DFT results

CCSD(T)//ωB97X-D3(BJ) run on gaseous AlF3(NHMe2), name: (dimethylamine)trifluoroaluminium (remark: not checked against measurements; the ion is at best metastable; a dipole-bound anion wouldn't show in this basis) finished: adiabatic electron affinity (the anion is in loosely held pieces) = -0.69 eV
rev-vdW-DF2 run on *H2O → *OH + *H on the Al/Co-terminated CoAl(110) facet finished: O-H distance in the transition state (breaking bond) = 1.32 Å, magnitude of the transition state's imaginary frequency (rigid slab) = 1201 cm-1, net Bader charge on the adsorbate in the transition state = -0.56 e, zero-point correction to the forward barrier = -0.20 eV